According to LDA, antipolar orthorhombic (Pbca) ZrO2 with Ti on 6.25% of the cation sites (clamped to the polar phase's (001) plane at -3% biaxial strain, in its own lowest orientation, one quasi-random Zr30Ti2O64 cell) (remark: not checked against measurements) has an energy relative to the polar Pca21 film of -85.0 meV per formula unit.

At the r2SCAN level, Pbcn HfO₂ (coherent with the (101) plane of the polar phase at +2% biaxial strain, in its own most stable orientation) (remark: not checked against measurements) shows an energy relative to the polar Pca21 film of 9.0 meV per formula unit.